Crystal, Functional, Density of states within about 0.4 eV of the Fermi energy [states/eV per atom]
hexagonal Pd2Ge, r2SCAN meta-GGA, 0.231